First-principles data

Q: What does HLE17 give for PdSiSe3 in C2/m (+2% uniaxial strain along [100], other dimensions held)?
A: The calculated smallest direct gap is 1.451 eV.